First-principles data

With ωB97M-V/SMD//B3LYP-D4, we obtain for the first intermediate in the cleavage of the Si–Ge bond of the SiGe cluster model SiH₂(GeH₃)-GeH₃ by HF₂⁻ in water (6 further explicit waters, etchant at 1 mol/L, associative path; at this point: adduct) a WBI of the Si–Ge bond to the leaving group of 0.82, an IAO charge on the central Si atom of 0.54 e, an IAO charge q(Ge) of the leaving atom of 0.05 e and a new-bond Si–F Wiberg index of 0.24. Calculations on the second transition state in the aqueous oxidation of the Si-Ge bond of Si(OH)3-GeH3 (a cluster model of SiGe) by H2O2 with F⁻ (3 further explicit waters, etchant at 1 mol/L, its parts already together, multistep oxidation; at this point: Si-Ge breaks) with ωB97M-V/SMD//B3LYP-D4 yield a WBI of the Si–Ge bond to the leaving group of 0.36, an IAO charge on the central Si atom of 1.85 e and an IAO charge q(Ge) of the leaving atom of -0.27 e.